First-principles data

## monoclinic Ga2O3, Tc incorporated on the Ga sublattice, charge +2, spin 1, on the Ga site with 6 O at a mean 2.00 Å, about C1 symmetry, nucleus: Ga with 6 O at 1.91 to 2.16 Å, 3.14 Å from the atom with the most spin
r2SCAN on HSE06 geometries results
⁶⁹Ga quadrupolar coupling constant C_Q: 13.4 MHz
atomic spin population (Voronoi partitioning): 0.010 electrons